| Compound | Symmetry | Case | Method | Remark | Result |
|---|---|---|---|---|---|
| Cs2PtF6 | P-3m1 | - | DFT-PBE | - | mean atomic volume 20.4 Å³/atom |
| SnHfSrBaO$_6$ | #47 | - | DFT-PBEsol | - | electron effective mass 0.34 m₀ |
| MgCr4S8 | R3m | - | DFT-HSE06 | - | theoretical band gap 0.00 eV |
| cadmium metastannate (CdSnO$_3$) | #155 | +3% biaxial strain in the (0001) plane, other dimensions held | DFT-PBEsol | doubtful: the gap is so narrow that the bands may be inverted | hole eff. mass (directional harmonic avg.) 2.079 m₀ |